Simulation summary

Q: What does r²SCAN give for a (001)-oriented surface of tetragonal Li$_{2}$CaGeO$_{4}$ [I$\bar{4}$2m]?
A: The surface energy γ is 0.94 J/m².

Task: estimate the r²SCAN result for the (10-11) surface of CaGeO3 [R-3].
Answer: surface energy γ 0.95 J/m²